{"compound": "HfAgCuIn", "space_group": "F-43m, #216", "system": "(110) slab, 6.9 Å film", "method": "GGA-PBEsol", "γ_surf [J m⁻²]": 1.44}
{"compound": "LiRuO3", "space_group": "Pnma, #62", "system": "(001) slab, 10.0 Å film", "method": "r²SCAN", "γ_surf [J m⁻²]": 1.04}